Computed values

Ge2SiO6 (space group C2) by r²SCAN -> volumetric mass density 3.76 g/cc, energy above the lowest-energy combination of other phases 48 meV per atom, E_coh 5.45 eV/atom